1. B4N3As [P-6m2]: r²SCAN+D3(BJ) average volume per atom 11.4 Å³/atom
2. zincblende SnC: r²SCAN+rVV10 average volume per atom 16.0 Å³/atom